When Ti5In2Al in I4/mmm is calculated with DFT-r2SCAN (remark: the magnetic order is undecided), the total magnetic moment per atom is 0.00 μB per atom.

We ran r2SCAN+rVV10 on Zn2GeTe4 in I-4 and found that its total magnetic moment per atom is 0.00 μB per atom.

When monoclinic GeAs in C2/m is calculated with rev-vdW-DF2, the total magnetic moment per atom is 0.00 μB per atom.

We ran DFT-r2SCAN on LiPt3B in P-62m and found that its total magnetic moment per atom is 0.00 μB per atom.